a-InGaZnO (In:Ga:Zn = 1:1:2), O atom (bonded to 1 In and 3 Zn at 1.94 to 2.25 Å), melt-quench model no. 3, without defects / HSE06 on r2SCAN geometries (remark: such values missed their lab check; a learned potential made the glass) / oxygen-17 quadrupolar coupling C_Q: -1.59 MHz
a-InGaZnO (In:Ga:Zn = 1:3:2), Ga atom (bonded to 5 O; to 4 O without the defect; 2.24 Å from the defect) at an O vacancy holding one H (charge +1; as H on metal; the missing O was bonded to 3 Ga; nearest metals Ga at 1.7 Å, Ga at 2.0 Å, Ga at 2.2 Å, Ga at 3.5 Å and Ga at 3.5 Å) / DFT (r2SCAN) (remark: such values missed their lab check; a learned potential made the glass) / ⁷¹Ga quadrupole coupling C_Q (eQV_zz/h): -22.8 MHz / electric-field-gradient (EFG) asymmetry η: 0.62
chlorinated (-111)-oriented slab of monoclinic HfO2 with 9.2 × 10¹⁴ chlorine atoms per cm², reaction Hf* + 4 Cl* + 2 CH3CN(g) → Hf vacancy + HfCl4(CH3CN)2(g) at a top Hf atom (originally bonded to 4 O and 3 Cl), A = 1.31 nm² per surface cell / ωB97M-V//r2SCAN+rVV10 (remark: not checked against measurements; includes the strain of a crowded layer; may include a rearrangement of the surface) / ΔE_overall per atom removed: 0.38 eV
Mo(110) with 3.6 F per nm² on its terrace, etch step *MoF4 + *F → MoF5(g) (the Mo is an adatom, and takes F from the terrace), 1.12 nm² cell / r2SCAN+rVV10 (remark: the open-shell product is less sure) / ΔZPE of reaction with the products at infinite separation: 0.00 eV